First-principles data

Within GGA-PBE, CaCdSbI (Pmm2) (at 1 GPa) is found to have a CBM effective mass of 0.25 m0.
the barium lead tin oxide BaPbSn2O6 (Amm2) was studied in GGA-PBE, where its CBM effective mass equals 0.23 m0.